Relaxed structures from a DFT study of F on O's site in a stack of monoclinic HfO2(001) between Ti3AlC(001) electrodes

They can include metastable forms and reference structures, such as a clean host or a free molecule. Learned potentials proposed many of the starting structures, and made any amorphous part.

A periodic cell (Al24C16FHf60O119Ti56), relaxed in HSE06:
276
Lattice="11.465 0 0 0.1213 11.555 0 -0.1703 -0.0264 27.0617" pbc="T T T"
Al 5.253 0.036 0.047
Al 10.991 0.008 0.047
Ti 5.609 3.111 0.025
Ti 11.257 8.712 0.014
Al 8.394 8.851 0.039
Ti 2.571 6.07 0.07
Al 5.447 5.791 0.221
Al 2.532 8.803 0.212
Al 8.28 3.113 0.253
Ti 1.056 1.577 1.821
Ti 3.898 1.588 1.871
Ti 1.114 4.418 1.906
Ti 6.874 10.222 1.853
C 2.456 0.134 1.989
C 8.2 0.104 2.031
Ti 6.766 1.543 2.035
Ti 3.92 4.415 2.015
Ti 9.716 7.323 1.975
Ti 6.889 7.368 1.969
C 5.424 8.782 2.024
Ti 4.033 10.247 2.047
Ti 9.725 10.213 1.986
Ti 9.669 1.536 2.057
C 5.372 3.007 2.107
C 11.101 2.999 2.07
Ti 9.734 4.487 2.147
C 2.534 5.883 2.125
C 8.278 5.895 2.097
Ti 1.075 7.284 2.093
Ti 4.009 7.3 2.114
C 11.162 8.777 2.069
Ti 1.136 10.234 2.091
Ti 6.82 4.469 2.233
Ti 8.16 0.032 4.094
Al 5.341 0.126 4.102
Al 11.075 0.135 4.098
Ti 2.5 0.243 4.077
Al 2.503 3.006 4.142
Ti 11.073 8.722 4.139
Al 2.569 8.755 4.124
Ti 5.538 8.816 4.107
Al 8.293 8.766 4.133
Ti 5.265 2.964 4.179
Al 8.256 2.986 4.167
Ti 11.236 3.024 4.155
Ti 2.483 5.767 4.187
Al 5.398 5.906 4.19
Al 11.142 5.886 4.186
Ti 8.318 5.986 4.227
Ti 1.137 10.226 6.055
Ti 4.066 10.287 6.115
C 2.468 0.12 6.175
C 8.212 0.113 6.172
Ti 6.734 1.49 6.218
Ti 9.685 1.523 6.154
C 11.101 3.01 6.237
Ti 6.84 4.432 6.212
Ti 3.975 7.362 6.208
C 5.436 8.783 6.189
C 11.158 8.768 6.228
Ti 9.726 10.199 6.172
Ti 1.078 1.585 6.312
Ti 3.889 1.591 6.32
C 5.39 2.99 6.284
Ti 3.947 4.444 6.31
Ti 9.731 4.487 6.27
C 2.543 5.889 6.275
Ti 1.076 7.29 6.289
Ti 6.891 10.212 6.259
C 8.26 5.905 6.385
Ti 6.877 7.364 6.356
Ti 9.692 7.357 6.435
Ti 1.121 4.42 6.452
Al 8.256 2.891 8.027
Al 2.566 8.906 8.015
Al 11.065 0.02 8.098
Al 5.398 5.869 8.171
Al 11.109 5.864 8.25
Ti 2.393 0.003 8.3
Al 5.294 0.077 8.289
Ti 8.21 0.161 8.258
Al 2.578 3.037 8.29
Ti 5.366 8.835 8.288
Ti 11.319 8.939 8.343
Ti 11.099 2.739 8.355
Ti 5.268 3.107 8.392
Ti 2.627 6.214 8.393
Al 8.375 8.968 8.352
Ti 8.318 5.443 8.549
O 3.603 3.216 9.87
O 10.354 5.848 9.955
O 2.504 0.753 10.056
O 8.1 1.078 10.089
O 5.717 8.208 10.075
O 0.22 2.358 10.311
O 11.308 8.568 10.266
O 2.589 6.707 10.446
O 7.689 4.902 10.553
Hf 10.96 4.115 10.95
Hf 6.436 6.446 10.891
Hf 1.848 8.528 10.87
Hf 4.138 1.501 11.084
Hf 7.775 2.933 11.085
Hf 8.767 11.046 11.063
Hf 0.851 0.637 11.218
Hf 3.232 4.908 11.172
O 5.819 2.748 11.376
Hf 10.172 7.34 11.368
Hf 5.481 9.719 11.353
O 8.146 7.321 11.589
O 10.384 0.077 11.71
O 1.254 4.669 11.677
O 3.531 9.452 11.711
O 5.392 0.153 11.876
O 5.1 5.396 12.097
O 9.634 3.114 12.164
O 7.394 10.002 12.254
O 0.603 7.587 12.407
O 2.714 0.708 12.479
O 3.552 3.12 12.519
O 1.232 10.129 12.488
O 8.11 0.928 12.608
O 10.428 5.578 12.578
O 5.845 7.847 12.598
O 0.474 1.65 13.024
O 9.737 8.658 12.969
O 7.403 3.831 13.075
O 2.892 5.975 13.134
Hf 5.428 3.578 13.404
Hf 9.97 1.228 13.501
Hf 0.898 5.809 13.539
Hf 7.729 8.206 13.491
Hf 2.989 10.42 13.548
F 5.151 10.205 13.698
Hf 6.729 0.001 13.832
Hf 9.107 4.549 13.9
Hf 4.529 6.843 13.905
Hf 11.461 9.142 13.919
Hf 2.242 2.201 13.969
O 5.742 1.725 14.196
O 3.402 8.513 14.238
O 1.276 3.975 14.318
O 8.21 6.377 14.257
O 10.565 10.992 14.322
O 5.456 5.152 14.824
O 10.002 2.86 14.851
O 7.786 9.824 14.852
O 3.117 0.473 14.972
O 0.882 7.438 14.96
O 8.444 0.811 15.139
O 3.884 3.106 15.166
O 10.818 5.396 15.179
O 6.258 7.745 15.173
O 1.64 10.026 15.171
O 8.086 4.268 15.721
O 10.359 8.827 15.7
O 1.161 1.887 15.766
O 3.59 6.562 15.819
O 5.974 11.282 15.807
Hf 4.783 1.423 16.132
Hf 0.234 3.716 16.129
Hf 7.138 6.061 16.113
Hf 9.455 10.667 16.094
Hf 2.568 8.304 16.151
Hf 8.527 2.437 16.516
Hf 6.311 9.399 16.52
Hf 1.628 0.09 16.598
Hf 3.974 4.709 16.552
Hf 10.871 7.036 16.561
O 6.515 2.211 16.871
O 1.964 4.467 16.906
O 4.294 9.146 16.854
O 11.202 11.327 16.943
O 8.863 6.717 16.958
O 10.412 2.7 17.473
O 5.87 5.035 17.504
O 1.302 7.312 17.547
O 8.203 9.646 17.51
O 3.532 0.404 17.556
O 8.809 0.559 17.753
O 4.256 2.852 17.78
O 11.172 5.168 17.806
O 6.604 7.495 17.79
O 2.05 9.774 17.833
O 1.259 1.101 18.409
O 8.164 3.482 18.352
O 3.617 5.684 18.439
O 10.505 8.1 18.367
O 5.94 10.34 18.399
Hf 10.703 0.83 18.732
Hf 6.161 3.162 18.73
Hf 1.607 5.446 18.767
Hf 8.492 7.787 18.77
Hf 3.949 10.078 18.772
Hf 3.005 1.817 19.191
Hf 9.877 4.178 19.165
Hf 5.35 6.474 19.187
Hf 0.762 8.755 19.209
Hf 7.677 11.086 19.167
O 6.622 1.342 19.525
O 2.001 3.581 19.516
O 4.341 8.236 19.534
O 11.342 10.584 19.611
O 9.046 6.029 19.674
O 10.757 2.495 20.049
O 1.661 7.078 20.145
O 3.888 0.134 20.154
O 6.27 4.78 20.163
O 8.568 9.413 20.156
O 9.246 0.407 20.361
O 4.693 2.736 20.359
O 7.019 7.356 20.413
O 0.141 5.022 20.458
O 2.462 9.637 20.544
O 8.792 3.854 20.958
O 11.141 8.415 21.013
O 6.632 10.805 20.993
O 1.963 1.488 21.073
O 4.363 6.179 21.054
Hf 5.535 1.014 21.345
Hf 1.006 3.306 21.348
Hf 7.925 5.662 21.441
Hf 3.397 7.939 21.434
Hf 10.285 10.287 21.397
Hf 9.229 2.045 21.725
Hf 4.855 4.332 21.807
Hf 0.229 6.636 21.828
Hf 7.091 9.009 21.841
Hf 2.473 11.232 21.919
O 2.802 3.959 22.133
O 7.274 1.644 22.242
O 5.081 8.735 22.229
O 0.509 10.914 22.363
O 11.118 2.312 22.534
O 9.733 5.975 22.53
O 2.099 6.859 22.68
O 4.241 0.039 22.791
O 6.68 4.661 22.833
O 9.058 9.238 22.773
O 9.558 0.234 22.947
O 5.034 2.461 22.915
O 7.433 7.206 22.968
O 0.544 4.739 23.158
O 2.838 9.337 23.313
O 8.853 3.14 23.588
O 11.324 7.781 23.6
O 4.441 5.336 23.671
O 6.772 10.097 23.67
O 1.941 0.731 23.836
Hf 2.492 4.894 23.941
Hf -0.064 0.831 23.956
Hf 9.311 7.423 24.045
Hf 6.969 2.545 24.118
Hf 4.789 9.785 24.127
Hf 3.768 1.589 24.341
Hf 10.324 4.234 24.311
Hf 6.152 6.196 24.442
Hf 8.64 10.688 24.412
Hf 1.596 8.136 24.511
O 5.369 8.011 24.92
O 7.622 0.82 24.993
O 2.655 3.215 25.029
O 8.187 6.015 25.037
O 11.136 2.571 25.085
O 2.291 6.418 25.204
O 5.348 2.367 25.335
O 10.618 11.196 25.294
O 8.953 8.855 25.404
O 4.279 11.452 25.427
Ti 7.886 0.41 27.037
Al 2.399 3.036 26.968
Ti 10.858 3.026 26.989
Ti 7.999 5.695 27
Al 10.896 5.826 26.986
Ti 5.173 8.478 26.969
Ti 2.536 11.413 26.973

A periodic cell (Al24C16FHf60O119Ti56), relaxed in HSE06:
276
Lattice="11.465 0 0 0.1213 11.555 0 -0.1703 -0.0264 27.0617" pbc="T T T"
Al 5.267 0.038 0.035
Ti 5.623 3.125 0.021
Ti 11.272 8.737 0.001
Al 8.4 8.859 0.042
Al 11.004 0.026 0.056
Ti 2.601 6.078 0.064
Al 8.292 3.113 0.248
Al 5.463 5.798 0.228
Al 2.55 8.814 0.203
Ti 1.079 1.597 1.825
Ti 3.924 1.588 1.862
Ti 1.122 4.438 1.889
Ti 6.882 10.241 1.854
C 2.469 0.146 1.986
Ti 6.783 1.555 2.028
Ti 3.929 4.415 2.023
Ti 9.734 7.332 1.958
Ti 6.907 7.385 1.975
C 5.437 8.794 2.017
Ti 9.729 10.219 1.989
Ti 4.045 10.258 2.03
C 8.213 0.114 2.051
Ti 9.684 1.546 2.068
C 5.385 3.015 2.104
C 11.115 3.011 2.062
Ti 9.743 4.495 2.133
C 2.551 5.895 2.114
C 8.291 5.907 2.077
Ti 1.097 7.302 2.078
Ti 4.028 7.308 2.127
C 11.177 8.789 2.053
Ti 1.148 10.251 2.088
Ti 6.834 4.476 2.23
Ti 8.137 0.043 4.119
Al 5.357 0.13 4.121
Al 11.085 0.144 4.095
Ti 2.547 0.247 4.075
Al 2.526 3.007 4.129
Ti 11.25 3.05 4.144
Ti 11.078 8.731 4.122
Al 2.588 8.78 4.112
Al 8.306 8.792 4.127
Ti 5.555 8.878 4.102
Ti 5.295 2.922 4.18
Al 8.264 2.99 4.16
Ti 2.474 5.775 4.168
Al 5.413 5.91 4.171
Al 11.155 5.901 4.167
Ti 8.354 6.003 4.199
Ti 1.144 10.251 6.046
Ti 9.691 1.538 6.132
Ti 4.004 7.357 6.142
C 2.486 0.138 6.158
C 8.228 0.113 6.197
C 11.108 3.023 6.228
Ti 6.851 4.451 6.183
Ti 9.744 4.512 6.248
C 5.45 8.804 6.162
C 11.179 8.783 6.204
Ti 9.714 10.186 6.203
Ti 4.077 10.291 6.18
Ti 6.764 1.498 6.298
Ti 1.105 1.618 6.274
C 5.41 2.995 6.276
Ti 3.939 4.419 6.276
C 2.56 5.897 6.251
C 8.272 5.917 6.345
Ti 1.1 7.308 6.262
Ti 6.92 7.407 6.274
Ti 3.945 1.559 6.389
Ti 1.112 4.45 6.441
Ti 9.711 7.375 6.399
Ti 6.9 10.231 6.398
Al 8.299 2.97 8.039
Al 2.593 8.897 8.001
Al 11.05 0.047 8.082
Al 5.428 5.893 8.064
Al 11.106 5.899 8.233
Ti 5.389 8.622 8.223
Ti 2.265 -0.001 8.252
Ti 8.27 0.246 8.309
Ti 11.112 2.747 8.339
Al 2.593 3.069 8.26
Ti 11.378 8.965 8.309
Al 5.295 0.063 8.356
Ti 5.314 3.264 8.354
Ti 2.663 6.205 8.368
Ti 8.332 5.585 8.491
Al 8.455 8.932 8.496
O 3.605 3.245 9.88
O 10.236 5.874 9.913
O 2.452 0.783 9.97
O 5.691 8.183 10.1
O 7.995 0.852 10.198
O 11.318 8.578 10.212
O 0.22 2.409 10.32
O 2.551 6.718 10.416
O 5.235 11.459 10.366
O 7.548 4.714 10.479
Hf 6.431 6.343 10.834
Hf 1.809 8.526 10.846
Hf 10.893 4.153 10.916
Hf 4.037 1.561 10.977
Hf 0.806 0.657 11.129
Hf 7.766 2.753 11.116
Hf 8.833 10.824 11.076
Hf 3.18 4.95 11.183
Hf 10.069 7.414 11.277
Hf 5.419 9.669 11.298
O 5.808 2.486 11.516
O 10.38 0.084 11.695
O 1.194 4.705 11.665
O 8.067 7.151 11.698
O 3.488 9.41 11.717
O 9.618 3.091 12.14
O 5.075 5.357 12.074
O 7.243 10.099 12.278
O 2.768 0.718 12.412
O 0.486 7.609 12.386
O 3.514 3.161 12.522
O 1.2 10.132 12.486
O 10.36 5.585 12.551
O 5.797 7.887 12.65
O 8.131 0.938 12.672
O 9.637 8.809 12.835
O 0.495 1.629 12.999
O 7.376 3.81 13.058
O 2.842 6.079 13.09
F 5.064 10.81 13.214
Hf 5.402 3.526 13.417
Hf 10.005 1.222 13.485
Hf 0.835 5.823 13.503
Hf 7.674 8.168 13.493
Hf 2.934 10.438 13.522
Hf 2.226 2.211 13.944
Hf 9.07 4.537 13.871
Hf 4.505 6.847 13.908
Hf 11.407 9.139 13.878
Hf 6.895 -0.011 13.989
O 5.77 1.675 14.216
O 1.279 3.993 14.302
O 8.215 6.383 14.296
O 3.566 8.647 14.298
O 10.549 10.99 14.336
O 9.977 2.852 14.833
O 5.427 5.148 14.811
O 0.88 7.457 14.923
O 7.79 9.784 14.886
O 3.07 0.479 14.951
O 8.447 0.765 15.21
O 3.898 3.081 15.154
O 10.809 5.398 15.16
O 6.252 7.724 15.198
O 1.605 10.014 15.158
O 1.13 1.888 15.742
O 8.059 4.246 15.709
O 10.315 8.788 15.651
O 3.539 6.558 15.782
O 5.879 11.183 15.762
Hf 4.771 1.398 16.123
Hf 0.231 3.72 16.113
Hf 7.144 6.046 16.129
Hf 2.561 8.328 16.143
Hf 9.484 10.63 16.141
Hf 8.526 2.441 16.535
Hf 3.967 4.713 16.538
Hf 10.871 7.025 16.55
Hf 1.621 0.095 16.587
Hf 6.3 9.352 16.566
O 6.513 2.144 16.884
O 1.962 4.448 16.9
O 4.295 9.08 16.919
O 8.867 6.692 16.978
O 11.21 11.295 16.961
O 3.524 0.389 17.541
O 10.408 2.703 17.464
O 5.859 5.02 17.495
O 1.295 7.314 17.527
O 8.199 9.635 17.528
O 8.826 0.545 17.782
O 4.252 2.842 17.766
O 11.172 5.169 17.795
O 6.612 7.479 17.81
O 2.048 9.775 17.825
O 8.154 3.488 18.341
O 10.502 8.121 18.341
O 1.256 1.113 18.389
O 3.613 5.695 18.414
O 5.937 10.35 18.405
Hf 6.148 3.148 18.731
Hf 10.707 0.825 18.751
Hf 1.606 5.44 18.76
Hf 8.5 7.776 18.789
Hf 3.941 10.066 18.79
Hf 3.001 1.813 19.188
Hf 9.876 4.176 19.165
Hf 5.342 6.464 19.198
Hf 0.759 8.753 19.205
Hf 7.678 11.082 19.187
O 6.635 1.344 19.542
O 2.009 3.584 19.517
O 4.357 8.236 19.561
O 11.355 10.587 19.624
O 9.064 6.029 19.685
O 10.755 2.495 20.039
O 3.889 0.135 20.149
O 1.656 7.075 20.129
O 6.263 4.771 20.157
O 8.567 9.405 20.165
O 9.253 0.398 20.377
O 4.689 2.729 20.354
O 0.139 5.013 20.449
O 7.023 7.342 20.424
O 2.464 9.633 20.543
O 8.787 3.847 20.949
O 4.349 6.166 21.049
O 11.133 8.407 20.997
O 6.627 10.798 21.001
O 1.954 1.479 21.059
Hf 5.533 1.01 21.353
Hf 1.004 3.301 21.352
Hf 3.398 7.938 21.447
Hf 10.29 10.284 21.412
Hf 7.927 5.657 21.45
Hf 9.225 2.041 21.735
Hf 4.851 4.326 21.812
Hf 0.226 6.63 21.822
Hf 7.089 9.002 21.856
Hf 2.467 11.232 21.927
O 2.798 3.946 22.138
O 5.082 8.72 22.24
O 7.274 1.632 22.253
O 0.509 10.9 22.379
O 11.123 2.285 22.514
O 9.734 5.97 22.528
O 2.093 6.847 22.67
O 4.235 0.037 22.79
O 6.678 4.658 22.826
O 9.058 9.238 22.777
O 5.035 2.459 22.913
O 9.56 0.231 22.958
O 7.439 7.201 22.979
O 0.531 4.732 23.157
O 2.838 9.329 23.313
O 8.853 3.141 23.583
O 11.323 7.784 23.579
O 4.44 5.332 23.669
O 6.769 10.096 23.674
O 1.938 0.741 23.827
Hf 2.483 4.895 23.94
Hf -0.068 0.842 23.972
Hf 6.972 2.539 24.13
Hf 9.322 7.424 24.051
Hf 4.787 9.776 24.144
Hf 3.766 1.594 24.34
Hf 10.293 4.273 24.326
Hf 6.16 6.179 24.445
Hf 8.636 10.687 24.417
Hf 1.586 8.137 24.515
O 5.379 7.996 24.911
O 7.624 0.818 25.001
O 2.656 3.218 25.027
O 8.228 5.967 25.013
O 11.122 2.595 25.069
O 2.294 6.423 25.198
O 5.347 2.365 25.336
O 10.607 11.203 25.307
O 8.944 8.853 25.402
O 4.268 11.459 25.427
Ti 7.907 0.415 27.046
Al 2.414 3.046 26.967
Ti 10.872 3.04 26.98
Ti 8.009 5.693 26.99
Al 10.914 5.847 26.975
Ti 5.195 8.476 26.957
Ti 2.547 11.427 26.966

A periodic cell (Al24C16FHf60O119Ti56), relaxed in HSE06:
276
Lattice="11.465 0 0 0.1213 11.555 0 -0.1703 -0.0264 27.0617" pbc="T T T"
Al 5.284 0.027 0.032
Ti 5.631 3.111 0.021
Ti 11.293 8.713 0.014
Al 8.415 8.833 0.041
Al 11.026 0.005 0.054
Ti 2.614 6.066 0.068
Al 5.482 5.782 0.23
Al 2.565 8.794 0.216
Al 8.302 3.098 0.265
Ti 1.085 1.567 1.823
Ti 6.902 10.214 1.834
Ti 3.925 1.575 1.855
Ti 1.147 4.407 1.892
C 2.485 0.125 1.989
C 8.227 0.095 2.035
Ti 6.785 1.525 2.036
Ti 3.948 4.401 2.019
Ti 9.745 7.317 1.959
Ti 6.923 7.362 1.973
C 5.454 8.772 2.014
Ti 4.068 10.244 2.027
Ti 9.751 10.204 1.982
Ti 9.695 1.528 2.079
C 5.4 2.996 2.096
C 11.13 2.99 2.058
Ti 9.765 4.48 2.144
C 2.567 5.876 2.118
C 8.308 5.885 2.078
Ti 1.105 7.274 2.089
Ti 4.042 7.292 2.138
C 11.193 8.771 2.061
Ti 1.174 10.221 2.105
Ti 6.855 4.453 2.242
Ti 8.152 -0.003 4.096
Al 5.367 0.097 4.109
Al 11.115 0.12 4.084
Ti 2.571 0.234 4.082
Al 2.539 2.984 4.13
Al 8.285 2.964 4.146
Ti 11.292 3.02 4.138
Ti 11.098 8.692 4.125
Al 2.607 8.756 4.117
Ti 5.578 8.849 4.1
Al 8.322 8.765 4.115
Ti 5.279 2.891 4.158
Ti 2.494 5.735 4.175
Al 5.43 5.886 4.165
Al 11.181 5.874 4.162
Ti 8.377 6.006 4.203
Ti 1.171 10.219 6.029
Ti 9.728 1.507 6.087
Ti 6.886 4.407 6.122
Ti 4.02 7.317 6.143
C 2.511 0.109 6.169
C 8.251 0.092 6.168
Ti 6.757 1.449 6.24
C 5.424 2.977 6.218
C 11.14 2.995 6.224
Ti 9.796 4.495 6.22
C 5.465 8.765 6.159
C 11.195 8.757 6.211
Ti 9.743 10.167 6.16
Ti 4.107 10.271 6.202
Ti 1.136 1.591 6.298
Ti 3.952 4.379 6.286
C 2.574 5.873 6.259
Ti 1.094 7.259 6.273
Ti 6.932 7.358 6.295
Ti 3.957 1.549 6.437
C 8.297 5.884 6.352
Ti 9.731 7.342 6.434
Ti 6.923 10.19 6.353
Ti 1.155 4.401 6.463
Al 8.358 2.911 7.937
Al 11.082 0.013 8.044
Al 2.585 8.859 7.987
Al 5.423 5.813 8.087
Ti 5.39 8.579 8.227
Al 5.356 0.021 8.331
Ti 8.328 0.189 8.258
Ti 11.1 2.712 8.332
Al 2.618 3.082 8.348
Ti 5.636 3.055 8.302
Al 11.133 5.838 8.253
Ti 11.353 8.944 8.323
Ti 2.429 11.517 8.272
Ti 2.685 6.181 8.352
Al 8.434 8.968 8.384
Ti 8.302 5.433 8.485
O 2.5 0.635 10.027
O 10.453 5.846 9.981
O 8.087 1.002 10.112
O 3.038 3.296 10.132
O 5.741 8.349 10.103
O 11.302 8.584 10.248
O 5.273 11.48 10.249
O 0.207 2.378 10.288
O 5.75 2.773 10.281
O 7.641 4.998 10.441
O 2.517 6.645 10.373
Hf 7.694 2.988 10.821
Hf 4.08 1.663 10.878
Hf 6.387 6.543 10.859
Hf 1.812 8.487 10.871
Hf 10.917 4.099 10.986
Hf 8.813 11.016 11.124
Hf 0.868 0.67 11.234
Hf 10.137 7.361 11.342
Hf 3.168 4.967 11.355
Hf 5.41 9.821 11.39
O 8.12 7.329 11.607
O 10.422 0.117 11.733
O 3.466 9.388 11.663
O 1.176 4.683 11.801
O 5.036 5.581 12.039
O 9.531 3.131 12.12
O 7.332 10.059 12.178
O 2.754 0.814 12.424
O 0.546 7.596 12.406
F 5.649 1.543 12.464
O 1.234 10.176 12.464
O 3.716 3.205 12.627
O 10.338 5.59 12.595
O 5.844 7.92 12.64
O 8.158 0.821 12.7
O 7.234 3.776 12.912
O 9.712 8.778 12.886
O 0.484 1.726 13.006
O 2.822 6.073 13.171
O 5.084 10.73 13.253
Hf 9.968 1.246 13.517
Hf 7.708 8.256 13.473
Hf 3.06 10.471 13.521
Hf 0.806 5.826 13.582
Hf 5.437 3.375 13.719
Hf 8.955 4.519 13.799
Hf 4.538 6.857 13.893
Hf 11.46 9.196 13.894
Hf 6.679 0.079 13.95
Hf 2.238 2.219 13.973
O 8.148 6.381 14.224
O 3.525 8.607 14.276
O 1.336 4.022 14.374
O 10.588 11.031 14.354
O 9.952 2.925 14.807
O 7.738 9.866 14.847
O 5.414 5.144 14.852
O 3.078 0.52 14.983
O 0.872 7.492 14.952
O 8.469 0.825 15.212
O 3.927 3.067 15.249
O 10.808 5.424 15.184
O 6.246 7.749 15.198
O 1.644 10.041 15.168
O 7.957 4.236 15.628
O 10.303 8.825 15.65
O 1.098 1.893 15.733
O 3.557 6.577 15.811
O 5.915 11.269 15.825
Hf 0.211 3.739 16.124
Hf 7.119 6.071 16.111
Hf 2.564 8.339 16.141
Hf 9.449 10.676 16.112
Hf 4.777 1.411 16.233
Hf 8.491 2.46 16.515
Hf 10.857 7.064 16.547
Hf 6.295 9.389 16.546
Hf 1.602 0.106 16.588
Hf 3.946 4.751 16.59
O 1.946 4.452 16.942
O 4.287 9.136 16.903
O 6.501 2.175 16.953
O 8.846 6.705 16.956
O 11.188 11.31 16.968
O 10.373 2.717 17.452
O 5.846 5.055 17.523
O 1.282 7.326 17.541
O 8.184 9.655 17.512
O 3.482 0.391 17.589
O 8.797 0.568 17.786
O 4.238 2.871 17.842
O 11.152 5.184 17.81
O 6.594 7.51 17.809
O 2.033 9.782 17.838
O 8.136 3.547 18.329
O 10.483 8.134 18.346
O 1.229 1.149 18.393
O 3.592 5.718 18.447
O 5.923 10.372 18.412
Hf 10.685 0.842 18.741
Hf 6.141 3.177 18.771
Hf 1.578 5.457 18.777
Hf 8.48 7.797 18.776
Hf 3.927 10.087 18.794
Hf 2.972 1.828 19.215
Hf 9.853 4.196 19.161
Hf 5.334 6.49 19.206
Hf 0.746 8.767 19.203
Hf 7.662 11.101 19.183
O 1.99 3.603 19.545
O 6.632 1.368 19.573
O 4.336 8.25 19.563
O 11.343 10.603 19.627
O 9.04 6.05 19.688
O 10.732 2.516 20.039
O 1.641 7.094 20.146
O 3.873 0.149 20.175
O 6.251 4.798 20.184
O 8.549 9.422 20.156
O 9.24 0.412 20.378
O 4.681 2.745 20.395
O 7.004 7.363 20.426
O 0.12 5.034 20.464
O 2.447 9.648 20.555
O 8.762 3.859 20.953
O 11.115 8.421 21.003
O 6.612 10.81 21.006
O 1.932 1.492 21.081
O 4.337 6.182 21.066
Hf 5.518 1.022 21.369
Hf 0.98 3.317 21.363
Hf 7.91 5.671 21.448
Hf 3.377 7.947 21.449
Hf 10.28 10.299 21.403
Hf 9.212 2.053 21.73
Hf 4.835 4.341 21.828
Hf 0.211 6.648 21.825
Hf 7.071 9.015 21.845
Hf 2.454 11.242 21.935
O 2.781 3.958 22.152
O 5.066 8.734 22.242
O 7.264 1.634 22.27
O 0.496 10.91 22.389
O 11.105 2.284 22.515
O 9.721 5.984 22.529
O 2.076 6.853 22.684
O 4.22 0.044 22.808
O 6.669 4.664 22.843
O 9.038 9.246 22.767
O 5.025 2.469 22.939
O 9.545 0.235 22.953
O 7.422 7.21 22.983
O 0.509 4.737 23.174
O 2.824 9.331 23.323
O 8.844 3.145 23.588
O 11.307 7.797 23.59
O 4.427 5.34 23.689
O 6.752 10.109 23.672
O 1.924 0.745 23.848
Hf 2.465 4.896 23.948
Hf -0.083 0.85 23.976
Hf 9.305 7.44 24.038
Hf 6.963 2.544 24.13
Hf 4.776 9.771 24.142
Hf 10.263 4.292 24.34
Hf 3.757 1.587 24.357
Hf 6.16 6.17 24.45
Hf 8.621 10.691 24.394
Hf 1.578 8.135 24.521
O 5.382 7.996 24.919
O 7.629 0.82 25.013
O 2.658 3.223 25.04
O 8.254 5.949 25
O 11.108 2.611 25.069
O 2.296 6.426 25.209
O 10.573 11.219 25.311
O 5.355 2.328 25.353
O 8.906 8.863 25.386
O 4.263 11.441 25.437
Ti 7.935 0.412 27.044
Al 2.419 3.031 26.967
Ti 10.871 3.03 26.982
Ti 8.04 5.67 26.985
Al 10.937 5.833 26.997
Ti 5.199 8.458 26.958
Ti 2.56 11.399 26.963
